Computed values

monoclinic BaLiRbCl₄ (space group P2₁/m) / r2SCAN+rVV10 / m_h* along b 0.57 m_0 / c-axis hole effective mass 19 m_0 / m_h* normal to the bc plane 28 m_0
tetragonal RhYSi (space group P4/nmm) / r2SCAN / ε″ (interband, 0.5 eV) 38 / ε″ (interband, 0.75 eV) 33 / ε″ (interband, 1 eV) 35 / ε″ (interband, 1.25 eV) 27 / ε″ (interband, 1.5 eV) 22 / ε″ (interband, 2 eV) 16